Co2Ge [P4/nmm, tetragonal], In_Ge, on 1 of 8 sublattice sites by HISS (remark: doubtful: the run may have ended in a false, metastable or unconverged electronic or spin state) => density of states within about 0.4 eV of the Fermi energy 0.206 states/eV per atom, spin polarisation in the vicinity of the Fermi level 32.91 %, net spin magnetisation per cell 30.91 μB, maximum local spin moment 2.444 μB
GaNiPdSc [F-43m, cubic], (110) slab, film 4.3 angstroms in thickness by r²SCAN-L => vacuum work function 3.53 eV
Mo6VNb [P4/mmm, tetragonal], Re_Mo (site 2 of 3), on 1 of 24 sublattice sites by MACE-MPA-0 (machine-learned potential) => substitution energy -0.11 eV
AlAuHf [F-43m, cubic], Hf_Al^{0}, 48-atom simulation cell, with respect to the elemental phases by WC (remark: doubtful: it includes the strain energy of another functional's geometry) => formation energy 2.94 eV
Pt3Sn2 [Pnma], (001) surface, 8.8 Å film by HSE06 => vacuum work function 4.93 eV
Au4ZrSc5 [P4/mmm, tetragonal], (110) slab, film 4.7 angstroms in thickness by HISS => density of states within about 0.2 eV of the Fermi energy 0.695 states/eV per atom
Be2PN3 [Cmc21, orthorhombic], As_N (next to 3 Be and 1 P), on 1 of 18 sublattice sites by mBEEF => theoretical largest energy gap near the Fermi level 3.618 eV, theoretical gap between the highest occupied and lowest unoccupied levels 3.618 eV
CoZr3Hf3Sb2 [P-62m, hexagonal] by PBEsol => elastic stiffness coefficient c33 206.6 GPa, elastic stiffness coefficient c44 93.05 GPa, Poisson's ratio νH in the Hill approximation 0.253
CaPd2Au4 [I4/mmm], Zn substituting for Au, 1 in 16 by r²SCAN => lattice parameter a 6.913 Å, c 5.389 Å, mean distance between the dopant and its 9 nearest neighbours 2.777 Å, ΔV/V (per-atom volumes) -0.693 %
Sn3Mg2GeO6 [Cm, monoclinic] by r²SCAN => crystallographic density Dx 4.821 g/cm^3, average nearest-neighbor distance 2.052 Å, lattice parameter a 9.707 Å, b lattice parameter 5.343 Å, c 8.258 Å, lattice parameter β (conventional cell) 112.7 °
AlGa7Se5S3 [P3m1, trigonal], S_Se^{0} (site 5 of 5), 48 atoms/cell by HSE06+D3(BJ) => theoretical largest energy gap near the Fermi level 1.974 eV, theoretical gap between the highest occupied and lowest unoccupied levels 1.974 eV
AlB2-type NbB2 [P6/mmm] by LDA+SOC => density of states within about 0.4 eV of the Fermi energy 0.331 states/eV per atom